Simulation summary

Calculations on Ge₃In₄PbTe₄ in Pm with r2SCAN+D3(BJ) yield an a-axis lattice constant of 7.439 Å, a b lattice parameter of 4.283 Å, a c-axis lattice parameter of 12.61 Å, a density of 5.882 g cm⁻³, a mean NN distance of 2.685 Å and an interaxial angle β in the conventional cell of 101.4 °.
With DFT-r2SCAN, we obtain for NbS₅Se₃Sn₃ in Cm (at 2 gigapascals) an a-axis lattice constant of 12.72 Å, a b lattice parameter of 7.464 Å, a c-axis lattice parameter of 7.309 Å, a density of 4.951 g cm⁻³, a mean NN distance of 2.537 Å and a shortest Nb–X distance (X in the first shell) of 2.428 Å.